Computed values

C₂H₁₀N₂O₈P₂Zn₂ (C2/c, #15) / r2SCAN+rVV10 / B/G: 1.75 / longitudinal wave speed c_L: 4.94 km/s / transverse elastic wave velocity v_t: 2.81 km/s / average sound velocity: 3.13 km/s / Debye temperature (Θ_D): 447 K / minimum lattice thermal conductivity: 1.4 W/m·K
Hf₄TiZn₃ intermetallic (P4/mmm, #123) / DFT (r2SCAN) / number of electrons in occupied 5d states per Hf atom: 3.4 / E_F-referenced center of mass of the occupied Hf 5d partial DOS: -1.73 eV / number of electrons in occupied 3d states per Ti atom: 2.9 / E_F-referenced center of mass of the occupied Ti 3d partial DOS: -1.05 eV / number of electrons in occupied 3d states per Zn atom: 9.9 / E_F-referenced center of mass of the occupied Zn 3d partial DOS: -7.30 eV
FrRb2Au3 (P4/mmm) / r2SCAN shifted to the HSE06 gap+SOC / n(E ⊥ c) at 589 nm: 3.18 / refractive index n in the crystallographic c direction at λ = 589 nm: 3.20
IrPd₄Pt₄ intermetallic (I4/mmm, #139) / DFT (r2SCAN) / enthalpy of formation: 0.03 eV atom⁻¹